Computed values

MgZnS2 (space group Pna21) was studied in r2SCANh, where its static relative permittivity equals 7.2.
The (110) surface of Tl2B12H12 (space group No. 202) was studied in r2SCAN+rVV10, where its surface energy σ equals 0.17 J/m2.